Formula & Symmetry & System & Functional & Remark & Result \\
\hline
Hf3AlC & Cmcm & - & DFT-r2SCAN & - & density 11.08 g/cm³; mean nearest-neighbour (NN) spacing 2.391 Å; unit cell dimension a 3.343 Å; cell length b 11.46 Å; lattice parameter c 8.989 Å; mean C–neighbor distance (6 nearest neighbors) 2.272 Å \\
monoclinic F3KRb2 & C2/c, No. 15 & - & PBE+D3(BJ) & doubtful: it includes the strain energy of another functional's geometry & E_f -2.77 eV/atom \\
cubic CoIrMo6 & Pm-3, No. 200 & - & PET-OMat-S (machine-learned potential) & - & E_f -0.03 eV/atom \\
(0001)-oriented trigonal Au2Cu9Pt surface & P-3m1, No. 164 & thickness t = 6.4 Å & DFT-PBEsol & - & calculated energy band gap 0.00 eV \\
monoclinic CoCu5 & P2/m, No. 10 & - & RPBE & - & magnetic moment 0.23 μB per atom \\
MgSnAs2 & R3m & (11-20) surface, 6.4 Å film & revPBE & - & ionization potential (IP) 4.86 eV \\
(001)-oriented monoclinic AgHfRbTe3 surface & P21/m, No. 11 & thickness t = 10.0 Å & DFT-PBEsol & - & EA 4.28 eV \\
Sr2ZrSnO6 & I4/m & - & rigid-ion Morse (force field) & - & formation energy referenced to the I4/mcm phases of SrSnO3 and SrZrO3 0.601 meV/atom \\
(11-20)-oriented trigonal CoOSZn surface & P3m1, No. 156 & thickness t = 6.9 Å & DFT-PBEsol & - & magnetic moment 0.75 μB per atom \\
naquite (iron monosilicide) & - & (001)-oriented surface, thickness t = 15.6 Å & DFT-r2SCAN & doubtful & surface energy γ 2.72 J/m2 \\
Mg3ZnGe2O8 & P-3m1 & - & MACE-MPA-0+D3(BJ) (machine-learned potential) & - & bulk elastic modulus 117 GPa \\
GeP6Si3Sn2 & - & two-dimensional structure & PBE+D3(BJ) & doubtful & ionization potential (IP) 5.59 eV \\